DFT results

| Crystal | System | Method | Remark | Result |
|---|---|---|---|---|
| wz-Al0.75Sc0.25N with a cation-site Y concentration of 2.08% | stress-free, one quasi-random Al35Sc12YN48 cell, lowest unconstrained path found for polarization reversal in 48 formula units | HSE06 on r²SCAN+rVV10 geometries | - | computed bandgap (at the transition state) 4.2 eV |
| amorphous InGaZnO4 (cooled at 3 K/ps) | O atom (bonded to 1 Ga and 2 Zn at 1.84 to 1.91 Å), defect-free, quenched sample 4 | DFT (r2SCAN) | such values missed their lab check; a learned potential made the glass | ¹⁷O QCC (C_Q) 5.82 MHz; electric-field-gradient (EFG) asymmetry η 0.44 |
| low-cristobalite SiO2(101) with surface Si–CH3 species at an areal density of 4.9 nm⁻² | O atom (in C5H8O2; bonded to H and C; donating an H bond to O) of reacted acetylacetone (enol) (turned into C6H11O2 (with CH3 from the slab, on Si)), coverage 0.61 per nm² | r²SCAN+rVV10 | other products may be lower | bonded O–H distance 0.97 Å; bonded O–C distance 1.36 Å; H···A contact length of the donated hydrogen bond (A = O) 1.94 Å; height above the topmost non-hydrogen atom of the adsorbate-free surface 0.6 Å |
| reaction SiF3-OSiH3 + HO2⁻ (aq, Si-O cleavage, anion O-O bond kept, SiO2 cluster model) | 3 further explicit waters, etchant at 1 mol/L, associative path | PBE0-D3(BJ)/SMD//B3LYP-D4 | this method missed its lab check | largest free energy barrier at 25 °C measured from the reactants or any preceding on- or off-pathway minimum 59.7 kJ mol⁻¹; log₁₀(k_TST/s⁻¹) per bond (25 °C, [etchant] = 1 M) 2.3 |